Computed values

Compound & Symmetry & Case & Method & Result \\
\hline
TiAg$_4$ & I4/m & - & SevenNet-l3i5 (machine-learned potential) & G$_{VRH}$ 31.15 GPa; modulus of elasticity (Hill average) 85.16 GPa; single-crystal elastic constant C11 140.5 GPa; single-crystal elastic constant C12 86.37 GPa; single-crystal elastic constant C13 94.20 GPa; single-crystal elastic constant C33 130.5 GPa \\
La$_8$SnBi$_4$Te$_3$ & R-3m & molybdenum atom occupying a bismuth lattice site (site 1 of 2), 1/8 substitution & DFT (PBEsol) & substitution energy 5.4 eV \\
Ba$_3$O$_2$(110) surface & I4$_1$md & thickness t = 5.5 Å & DFT (PBEsol) & calculated VBM–CBM gap 0.0 eV \\
ThNAt & P4/nmm & sheet, 2 layers & rVV10 & cleavage energy E$_{cl}$ 0.4 J m⁻² \\
AlBiS2 & R-3m & (11-20) surface, 5.2 Å film & HSE06 hybrid DFT & IP 5.1 eV \\
TaPd & P4/mmm & - & WC & formation energy from the elements -0.3 eV/atom \\
Fr2Te3 & Cmc21 & (110) surface, 6.9 Å film & HSE12 & calculated VBM–CBM gap 2.2 eV \\
La2OS2 & Cmc21 & (010) surface, 22.9 Å film & HSE06 hybrid DFT & calculated VBM–CBM gap 2.8 eV \\